Calculated properties

According to HSE06 on r2SCAN geometries, an In atom (bonded to 4 O and 1 H; to 5 O without the defect; 1.97 Å from the defect) at an O vacancy holding one H (charge +1; as H on metal; the missing O was bonded to 3 In; nearest metals In at 2.2 Å, In at 2.2 Å, In at 3.0 Å, Zn at 3.2 Å and In at 3.7 Å) in low-density a-InGaZnO4 (ρ = 4.75 g/cm³) (remark: such values missed their lab check, which had only other elements; a learned potential made the glass) has a ¹¹⁵In quadrupolar coupling constant C_Q of 242 MHz.